Computed values

tetragonal Ti4MoSe4 (space group I4/m) by DFT (r2SCAN) -> density of states at the Fermi energy 0.44 per eV per atom